Computed values

rev-vdW-DF2 gives B2ClBr5 [Pm, no. 6] (at 1 GPa) a volume of 26.9 Å³ per atom. SevenNet-0 (machine-learned potential) gives FeIrNiGa [F-43m, no. 216] a volume of 13.0 Å³ per atom.